Calculated properties

* HfSeTe (P3m1), neutral O interstitial, 27-atom cell, from the pure elements: SevenNet-l3i5 (machine-learned potential) (remark: doubtful: it includes the strain energy of another functional's geometry) formation energy E<sub>f</sub> -1.5 eV
* (11-20)-oriented ordered PbS<sub>0.8</sub>Te<sub>0.2</sub> surface (R-3m), film 6.5 angstroms in thickness: PET-OMat-S (machine-learned potential) γ<sub>surf</sub> 0.5 J/m²
* ordered W<sub>0.5</sub>Mo<sub>0.5</sub>Te<sub>2</sub> (Pmma): vdW-DF m<sub>e</sub>* 0.68 m_0
* Pb3S2Se (P-3m1): MACE-MPA-0 (machine-learned potential) bulk modulus B 47 GPa
* In5Al2P6As (Imm2): GFN1-xTB (tight binding) bulk modulus B 68 GPa
* Na<sub>3</sub>Cu<sub>5</sub>O<sub>4</sub> (Cm), neutral Cu-on-Na antisite defect (10-fold site), 24-atom supercell, elemental reference states: SevenNet-0+D3(BJ) (machine-learned potential) formation energy E<sub>f</sub> 1.6 eV
* PdPTe (Cm), (010) surface, 3.6 Å film: DFT (PBEsol) (remark: doubtful: it includes the strain energy of another functional's geometry) γ<sub>surf</sub> 0.5 J/m²
* AgCu<sub>7</sub>O<sub>4</sub> (P2/m), neutral Cu self-interstitial, 24-atom supercell, elemental reference states: DFT (PBEsol) formation energy E<sub>f</sub> 1.6 eV